DFT results

1. cubic Mo in Im-3m, Br–vacancy complex: PBEsol on rescaled r2SCAN geometries (remark: not checked against measurements; the small cell strains the interstitial, raising its energy) log10 of the vacancy concentration per host atom required to trap 50% of the Br at 100 °C -112.9, log10 of the vacancy concentration per host atom required to trap 50% of the Br at 400 °C -62.7, log10 of the vacancy concentration per host atom required to trap 50% of the Br at 800 °C -39.4